DFT results

According to DFT (PBEsol), the Zn impurity in the coherent twin boundary (Σ3 [1-10](111) symmetric tilt) of FCC Cu (areal solute density 1.51 atoms/nm²) (remark: the same calculation in r2SCAN missed its lab check; the solute's site lies off the boundary plane) has a segregation energy at the most stable site, relative to the most stable site in bulk Cu (negative = bound) of -0.01 eV.